Within r2SCAN meta-GGA, nitrogen trapped by the carbon vacancy in tungsten monocarbide (#187) (nitrogen with 6 W and 2 C in its coordination shell) is found to have a shortest N-W interatomic distance of 2.21 Å, a shortest N-C interatomic distance of 2.83 Å and a N–vacancy distance (vacancy on the nearest ideal C site) of 0.00 Å.